Formula, Space group, System, Functional, Remark, Result, measured
TaPb2, Fddd, +3% uniaxial strain along [010], DFT (r2SCAN), -, maximum first-shell bond length around lead 3.798 Å; average lateral strain -1.003 %, -
calcium squarate, I41/amd, -1.6% uniaxial strain along [100], CHGNet 0.3.0 (machine-learned potential), -, volume per atom 13.7 Å^3/atom, -
MnNi6Ga, P4/mmm, -, DFT (PBEsol), -, density of states within about 0.2 eV of the Fermi energy 0.957 states/eV per atom; spin polarization P close to the Fermi level -15.79 %; maximum local spin moment 3.028 Bohr magnetons; spin-orbit-induced magnetic anisotropy energy (positive for an easy axis) -0.012 meV per atom; MAE per unit volume (positive for easy-axis anisotropy) -0.178 MJ/m³; orbital moment m_orb of the most strongly magnetic element 0.013 Bohr magnetons, -
Mg2Co2Si, P4/mbm, on the lattice of Mg2Co2Ge, DFT (r2SCAN), -, bulk modulus B0 96 GPa, -
LuCuO2, R-3m, -, MACE-MPA-0 (machine-learned potential), -, bulk modulus B0 130 GPa, -
C7H5Br2NO2, P-1, -, HSE06+D3(BJ), -, theoretical E_gap 3.76 eV, -
Ti2Ir2Co2ZnAl, P-4m2, -, DFT (PBEsol), -, density of states within about 0.2 eV of the Fermi energy 0.410 states/eV per atom; spin polarization P close to the Fermi level 73.34 %; Voigt–Reuss–Hill shear modulus 65.59 GPa; isotropic Young's modulus in the Voigt–Reuss–Hill (VRH) scheme 179.0 GPa; second-order elastic constant C11 351.8 GPa; second-order elastic constant C12 104.0 GPa, -
NiAs-type BeTe, P63/mmc, -, SCAN, -, density of states within about 0.2 eV of the Fermi energy 0.147 states/eV per atom, -
SrCuBi, P4/nmm, -, DFT (r2SCAN), without LO-TO splitting, highest phonon wavenumber at q = 0 (without LO–TO splitting) 128 1/cm, -
MgLa2FeO6, C2/m, -, PET-OMat-S (machine-learned potential), without LO-TO splitting, highest phonon wavenumber at q = 0 (without LO–TO splitting) 599 1/cm, -
NbRu4Al3, P4/mmm, -, HISS, -, lowest zone-center optical phonon frequency (negative if imaginary) 162.6 1/cm, -
Sr2CoH5, I4mm, on the lattice of Sr2IrH5, DFT (PBEsol), -, second-order elastic constant C33 78.41 GPa; second-order elastic constant C44 20.39 GPa; VRH Poisson's ratio 0.189; aggregate compressional wave velocity VP 4.269 km s⁻¹; transverse wave speed cT in a polycrystalline solid 2.645 km s⁻¹; ΘD (elastic) 364.5 K, -
zinc monoselenide, R3m, +1% biaxial strain in the (0001) plane, hybrid DFT (HSE06), -, theoretical E_gap 2.28 eV, "unstrained ZnSe (zincblende, F-43m): band gap 2.82 eV (0 K)"
NbIrSi, F-43m, -, hybrid DFT (HSE06), -, mass per unit volume 10.15 g/cm3; average nearest-neighbor distance 2.553 Å; a-axis length 5.895 Å; mean distance d_avg of the 4 nearest atoms from the Si site 2.553 Å, -
La2NdAg, I4/mmm, -, DFT (PBEsol), -, mass per unit volume 7.524 g/cm3; average nearest-neighbor distance 3.287 Å; a-axis length 5.232 Å; unit-cell edge length c 17.09 Å; mean distance d_avg of the 4 nearest atoms from the Nd site 3.189 Å, -
Cu2TiSe2Te, Imm2, "+3% biaxial strain in the (001) plane, other dimensions held", SevenNet-0 (machine-learned potential), -, E_strain 10.73 meV per atom; average in-plane stress (tensile positive) 2.258 GPa, -
Ba2TaTiO6, P4/mmm, -, hybrid DFT (HSE06), -, lowest zone-center optical phonon frequency (negative if imaginary) 100.3 1/cm, -
ZrRuCoAl, F-43m, -, MACE-MPA-0 (machine-learned potential), -, volume per atom 14.8 Å^3/atom, -
BaCaPb4, Pnma, +1.5% biaxial strain in the (010) plane, DFT (r2SCAN), -, density of states within about 0.4 eV of the Fermi energy 0.474 states/eV per atom; E_strain 3.027 meV per atom; average in-plane stress (tensile positive) 0.853 GPa, -
Ti5Sb, Cmmm, -, DFT (r2SCAN), -, enthalpy of formation -0.27 eV per atom, -
Sr2AuO2I, R-3m, -, LAK, -, theoretical smallest direct gap 2.916 eV, -
CCl3F3Si, C2/m, at 3 GPa, HSE06+D3, -, theoretical smallest direct gap 7.747 eV, -
TaW4MoN6, P-6m2, +1.5% biaxial strain in the (11-20) plane, DFT (r2SCAN), -, volume per atom 10.5 Å^3/atom, -
Fe3CoSi4, R3, -, DFT (r2SCAN), doubtful, volume per atom 10.8 Å^3/atom, -